First-principles data

Within DFT-HSE06, a substitutional Sc impurity at the Mg site neighboring a missing Mg atom in rock-salt magnesium monoxide (charge 0, spin 1/2, about Cs symmetry, nucleus: Sc with 6 O at 2.03 to 2.18 Å, part of the defect, 4.59 Å from the atom with the most spin) (remark: transition-metal guests' couplings missed their lab check; HSE06, which gave the structure, may spread the hole too far) is found to have a weakest principal component of the scandium-45 hyperfine interaction of 0.18 MHz, a principal ⁴⁵Sc hyperfine coupling constant (second largest in magnitude) of -0.33 MHz, a largest-magnitude principal value of the ⁴⁵Sc hyperfine tensor of -0.43 MHz and a core-polarization contribution to the ⁴⁵Sc isotropic hyperfine coupling constant of 0.04 MHz.
Within DFT-r2SCAN, amorphous Zr41Si11N48 with one added Nb atom (largest-void insertion with ionic relaxation, mean of the per-site values) (remark: a learned potential made the glass) is found to have an atoms-in-molecules (AIM) charge on Nb in its relaxed site of 1.26 e, a Bader volume of Nb at rest of 15.8 Å3, a magnetic moment of Nb at rest of 0 μ_B and a first-neighbour distance of the Nb atom at its local energy minimum of 2.07 Å.
Within ωB97M-V//ωB97X-D3(BJ), the reactant complex (RC) of the protolysis WO(CH3O)2F2(g) + CH3OH(g) → WO(CH3O)3F(g) + HF(g) (singlet spin state) (remark: not checked against measurements) is found to have a relative enthalpy at 298 K (vs. separated reactants) of -71.5 kJ/mol.
Within DD-PBE0 on HSE06 geometries, a substitutional C impurity at the O site neighboring a substitutional Y impurity at the Al site in sapphire (aluminium oxide) (charge 0, spin 1, about C1 symmetry, nucleus: O with 4 Al at 1.85 to 1.97 Å, 2.65 Å from the atom with the most spin) is found to have an isotropic hyperfine interaction with the oxygen-17 nucleus of -15.7 MHz, a uniaxial hyperfine constant b of the oxygen-17 nucleus (A∥ = a + 2b) of -3.68 MHz, a C_Q(¹⁷O) of 2.18 MHz and a spin-up minus spin-down electron count in the atom's Voronoi cell of 0.045 electrons.
Within PBE0-D3(BJ)/SMD//B3LYP-D4, the aqueous cleavage of the Si-O bond of Si(CH3)(OH)2-OSiH3 (a cluster model of a low-k organosilicate) by HF (no further explicit waters, etchant at 1 mol/L, associative path) (remark: this method missed its lab check) is found to have a Gibbs energy change ΔG for forming the prereaction complex from the separated reactants at 25 °C of 0.7 kJ/mol, a relative Gibbs energy of TS1 (Si-F bond forming and H transfer, 25 °C, separated reactants taken as zero) of 99.0 kJ/mol, a ΔG of the adduct intermediate with respect to the separate reactants at 25 °C of 56.3 kJ/mol, a Gibbs free energy of TS2 (Si–O bond cleavage with H transfer) relative to the separated reactants at 25 °C of 91.6 kJ/mol and a ΔG_PC relative to isolated reactants (T = 25 °C) of -11.7 kJ/mol.
diffusion of the pair of substitutional As and a vacancy on Si sites along the Σ9 (221)[1-10] symmetric tilt grain boundary in diamond-cubic Si (charge 0) was studied in DFT-PBEsol (remark: not checked against measurements; the saddle's electronic state is unsure), where its diffusion barrier along [1-10] equals 1.41 eV, its minimum migration barrier over directions, relative to the bulk value equals 0.45 eV and its migration barrier in the easiest direction minus the bulk's, plus the segregation energy equals -0.15 eV.
the gas-phase protolysis WCl6 + CH3C(O)OH → W(CH3C(O)O)Cl5 + HCl was studied in PBE0-D3(BJ)//ωB97X-D3(BJ) (remark: the same calculation in ωB97M-V missed its lab check on transition metals' reaction enthalpies), where its enthalpy change of the reaction at 298 K equals 8.6 kJ/mol.
A Zn atom (bonded to 4 O at 1.98 to 2.03 Å) in amorphous gallium zinc oxide with an atomic Ga:Zn ratio of 5:1 (undefected host, quenched structure no. 3) was studied in HSE06 on r2SCAN geometries (remark: such values missed their lab check; a learned potential made the glass), where its C_Q (e²qQ/h) of ⁶⁷Zn equals 19.7 MHz.
Within PBEsol on r2SCAN geometries, Pt on Zr's site in amorphous ZrB2 (mean over sites) (remark: not checked against measurements; a learned potential made the glass) is found to have a substitution energy with bulk Pt and bulk Zr as reference states of 1.68 eV.
A Zn atom (bonded to 4 O; 2.92 Å from the defect) at an O vacancy (charge +2; the missing O was bonded to 2 In and 2 Zn; nearest metals Zn at 2.3 Å, Zn at 2.4 Å, In at 2.4 Å, In at 2.7 Å and Zn at 2.9 Å) in amorphous indium zinc oxide with an atomic In:Zn ratio of 1:5 was studied in HSE06 on r2SCAN geometries (remark: such values missed their lab check; a learned potential made the glass), where its C_Q (e²qQ/h) of ⁶⁷Zn equals -16.1 MHz.
A substitutional Sn impurity at the Hf site neighboring a substitutional Sn impurity at the Hf site in monoclinic hafnium dioxide (charge -1, spin 1/2, about C1 symmetry, nucleus: Sn with 6 O at 2.03 to 2.21 Å, part of the defect, 4.0 Å from the atom with the most spin) was studied in DD-PBE0 on HSE06 geometries (remark: this charge is never the stable one), where its spin-up minus spin-down electron count in the atom's Voronoi cell equals 0.012 electrons.
An O atom (of a hydroxyl; neighbours Zn at 1.91 Å (which has 4 O), Ga at 2.03 Å (5 O); H at 0.974 Å; 0.97 Å from the defect) at interstitial H (charge +1; as a hydroxyl; nearest metals Zn at 2.4 Å, Zn at 2.5 Å, Ga at 2.6 Å, Zn at 2.7 Å and Ga at 3.0 Å) in amorphous gallium zinc oxide with an atomic Ga:Zn ratio of 2:1 was studied in r2SCAN ΔSCF (remark: a learned potential made the glass; includes a lasting rearrangement of the glass; without the cell's charged background, about 0.2 eV higher per unit of positive charge), where its O 1s BE shift vs. mean O BE of the defect-free film equals 0.92 eV.
Within r2SCAN on r2SCAN+rVV10 geometries, the adsorbed product of the step Co(C5H5)(CO)* → Co(C5H5)* + CO* (earlier: CoCp(CO)2 dissociates at its bond to CO) on clean Al(111) surface (coverage 0.91 × 10¹⁴ cm⁻²) (remark: the product may have lower forms) is found to have a Φ (with adsorbate) of 4.15 eV.
Within r2SCAN+rVV10, initially clean Ag(111) after adsorption of 20.8 O atoms per nm² (A = 0.86 nm² per surface cell) (remark: a rebuilt layer, which a real surface needn't reach; the slab may be too thin) is found to have an average Bader charge on added O atoms coordinated to 4 Ag of -0.94 e and an average O–Ag bond length of added O bonded to 4 Ag of 2.163 Å.
A substitutional Ga impurity at the Al site neighboring a substitutional Ge impurity at the Al site in w-aluminium nitride (charge 0, spin 1/2, about Cs symmetry, nucleus: N with 4 Al at 1.88 to 1.89 Å, 4.8 Å from the atom with the most spin) was studied in PBEsol on HSE06 geometries (remark: this charge is never the stable one), where its C_Q(¹⁴N) equals -0.11 MHz and its spin-up minus spin-down electron count in the atom's Voronoi cell equals 0.012 electrons.
A substitutional Mn impurity at the Si site in sinoite (disilicon dinitride oxide) (M_tot = 4 μ_B at q = -1, M_tot = 5 μ_B at q = -2) was studied in DFT-HSE06 (remark: such values missed their lab check), where its Franck–Condon relaxation energy in charge state -1 after a vertical transition from charge state -2 equals 1.06 eV, its S_HR in charge state -1, from the geometry of charge state -2 equals 23, its effective mode energy in charge state -1, one-dimensional -1/-2 configuration coordinate equals 40 meV, its Franck–Condon relaxation energy in charge state -2 after a vertical transition from charge state -1 equals 1.06 eV, its S_HR in charge state -2, from the geometry of charge state -1 equals 24 and its effective mode energy in charge state -2, one-dimensional -1/-2 configuration coordinate equals 37 meV.
Within DFT-r2SCAN, m-phase ZrO2 (P21/c) containing magnesium at 3.12% and niobium at 6.25% of all cations (0 GPa, Zr29Nb2MgO64 quasirandom supercell, single configuration) (remark: not checked against measurements) is found to have an energy relative to the polar orthorhombic Pca2_1 phase of -48.2 meV per formula unit.
Within r2SCAN on HSE06 geometries, a substitutional Cd impurity at the Ga site neighboring a substitutional Zn impurity at the Ga site in zinc-blende gallium monophosphide (charge -1, spin 1/2, about Cs symmetry, nucleus: P with 3 Ga at 2.33 to 2.35 Å and 1 Cd at 2.51 Å, 4.07 Å from the atom with the most spin) is found to have a spin-up minus spin-down electron count in the atom's Voronoi cell of 0.082 electrons.
atomic Si adsorbed on Ni/Si-terminated NiSi(111) precovered with 2.6 Si per nm² (lateral cell area: 1.16 nm²) was studied in rev-vdW-DF2, where its minimum Si-Si bond length between adsorbate and surface equals 2.51 Å and its d_min(Si–Ni), adsorbate Si to surface Ni equals 2.51 Å.
Within HSE06 ΔSCF on r2SCAN+rVV10 geometries, a surface O atom (bonded to 3 Y, and to Hf of the adsorbate; 0.3 Å below the adsorbate-free surface's top heavy atom; one of 3 alike) beside reacted HfCl4 (split into Cl3Hf (on O and Y) and Cl (on Y)) on bare bixbyite Y2O3(111) (coverage 0.52 per nm²) (remark: its lab check passed, but had no case like this; other products may be lower) is found to have an E_B(O 1s) (adsorbate-free surface E_vac = 0, calibrated to one experimental line) of 534.34 eV and an O 1s binding energy shift relative to the substrate peak of 0.59 eV.
an anatase TiO2 supercell of 16 formula units with 1 La and 1 V substituting for Ti (minimum-energy configuration among those examined, at zero applied stress) was studied in DFT-PBEsol (remark: the same calculation in r2SCAN+rVV10 missed its lab check; the rutile cell is partly reconstructed; the rutile cell can't hold a distortion that may lower it; these methods wrongly put other TiO2 phases below rutile), where its relative phase energy E − E(rutile) equals -58.0 meV per formula unit.
a Si vacancy near the Si3N4/Si(001) interface (Si side of interface 1, 1.2 Å in, 2×N + 2×Si bonding) was studied in DFT-HSE06 (remark: one site in one model; the defect moves or rebonds away from this site; its rebonding leaves an atom further out short of a bond), where its net magnetic moment (spin only) in charge state -2 equals 0.00 μ_B and its smallest N-Si spacing across the vacancy for defect charge -2 equals 1.74 Å.
Within r2SCAN ΔSCF on HSE06 geometries, a Si atom (bonded to 3 O at 1.63 to 1.67 Å and 1 Si at 2.37 Å; 1.4 Å from the defect's centre; 2.5 Å into the amorphous SiO2 from the interface) at an O vacancy (charge 0; 3.1 Å into the amorphous SiO2 from the interface) in a stack of amorphous Al2O3 on amorphous SiO2 (remark: atoms' shifts narrowly missed their lab check; one small model of the interface; the frozen core made Si's shifts 12% too large in test molecules) is found to have a ΔE_B(Si 2p) referenced to the average line position inside the a-SiO2 layer without the defect of -0.58 eV.
Within r2SCAN+rVV10, Be-Ge co-doped wurtzite GaN with 25% Be and 25% Ge on the cation sites (fully relaxed, single Ga24Be12Ge12N48 SQS, single domain) (remark: not checked against measurements) is found to have a stiffness matrix element C11 of 373 GPa, a stiffness matrix element C12 of 122 GPa, a stiffness matrix element C13 of 90 GPa, a stiffness matrix element C33 of 412 GPa and a stiffness matrix element C44 of 107 GPa.
An O atom (neighbours Ga at 1.97 Å (which has 4 O), Zn at 1.97 Å (4 O), Ga at 1.98 Å (4 O), Zn at 2.13 Å (4 O); 2.61 Å from the defect) at an O vacancy holding two H (charge 0; as two H on metals; the missing O was bonded to 2 Ga and 1 Zn; nearest metals Ga at 1.8 Å, Zn at 2.0 Å, Zn at 3.0 Å, Zn at 3.1 Å and Ga at 3.2 Å) in amorphous gallium zinc oxide with an atomic Ga:Zn ratio of 1:1 was studied in HSE06 on r2SCAN geometries (remark: such values missed their lab check; a learned potential made the glass; includes a lasting rearrangement of the glass), where its ¹⁷O quadrupolar coupling constant C_Q equals 5.52 MHz and its η (EFG) equals 0.87.
the reaction Rh(EtCp)(cod)* → Rh(cod)* + (EtCp)* on Rh(100) (cod: 1,5-cyclooctadiene) was studied in rev-vdW-DF2 (remark: this method puts whole depositions too far uphill; an adsorbed state has a lower form, perhaps behind a barrier), where its reaction energy for separately adsorbed reactants and products equals -2.59 eV.
Within B3LYP-D4/C-PCM with no outer waters, [Pt(CH2N5)2(H2O)2]⁰(aq) (square planar, singlet, ligand bound by 2 ring N; ligand, in any protonation state: 5-aminotetrazolate) is found to have a shortest bond length from Pt to the ligand's ring N of 1.993 Å, a longest bond length from Pt to the ligand's ring N of 2.011 Å and a platinum–water bond length of 2.083 Å.
Within r2SCAN+rVV10, the band of the O-H stretch of hydrogen-bonded OH bonded to Si (the higher in wavenumber of 2 such; one mode per cell) at the reacting site after the step O-H* + SiMe3(NC4H8) → O-SiMe2(NC4H8)* + CH4 on α-cristobalite SiO2(101) surface with 4.9 single silanol groups per nm² (A_cell = 1.6 nm²) (remark: not checked against measurements; the product may have lower forms) is found to have an IR intensity per cell with the field normal to the surface of 1.3 km/mol.
Within r2SCAN+rVV10, the band of the Ga-O stretch of OH bonded to Ga (mixed with the bend of OH bonded to two Zn; the lower in wavenumber of 2 such; one mode per cell) at the reacting site before the step O-HfCl3* + H2O → O-HfCl2(OH)* + HCl (earlier: HfCl4 binds at O-H and loses Cl as HCl) on amorphous InGaZnO4 with 6.9 OH per nm² (1.2 nm² cell) (remark: one small patch, and a learned potential made the glass; other bonds also changed, which the equation doesn't show) is found to have an average length of the stretching bonds of 1.815 Å, a bond-projected interatomic force constant in Cartesian coordinates of 17.2 eV/Å² and a relative contribution of the named vibration to the band of 66 %.
An O atom (neighbours Zn at 1.94 Å (which has 4 O), Zn at 1.95 Å (5 O), Zn at 1.96 Å (4 O), Zn at 2.04 Å (4 O)) in amorphous indium zinc oxide with an atomic In:Zn ratio of 1:3 (non-defective cell, melt-quench realization 7, spectrum broadened by 1 eV, photon energies calibrated using the experimental ZnO peak) was studied in r2SCAN with a full core hole (remark: such values missed their lab check; a learned potential made the glass), where its oxygen K-edge XAS onset (0.25 Mb cross-section threshold) equals 532.06 eV, its centroid energy of the O K-edge absorption spectrum between 528 and 548 eV equals 538.88 eV, its O K-edge NEXAFS peak position (1st of 4) equals 534.4 eV, its E_peak (O K-edge XAS, 2nd of 4 peaks) equals 538.3 eV, its O K-edge XANES peak position (peak 3 of 4) equals 541.3 eV and its O K-edge XAS peak position (4th of 4 peaks) equals 543.9 eV.
the gas-phase ligand exchange Ir(Me-amd)(CO)2 + Zn(C2H5)2 → Ir(C2H5)(CO)2 + Zn(Me-amd)(C2H5) (Me-amd: N,N'-dimethylacetamidinate) was studied in PBE0-D3(BJ)//ωB97X-D3(BJ) (remark: not checked against measurements), where its enthalpy change of the reaction at 298 K equals 53.8 kJ/mol.
Within r2SCAN+rVV10//rev-vdW-DF2, the reaction MoCp2Cl2* → Mo(cyclo[CCHCHCHCH])CpCl2* + H* on Mo(110) precovered with 9.1 NH per nm² (1.75 nm² cell) (remark: the same calculation in rev-vdW-DF2 missed its lab check on clean surfaces' barriers; the layer rearranges into a higher form than its reference, and a lower one may exist; an adsorbed state may be short-lived; the layer has a lower arrangement that the search missed; the barrier may be too low, as DFT didn't follow the whole path) is found to have an activation barrier relative to the adsorbed reactant of 0.29 eV.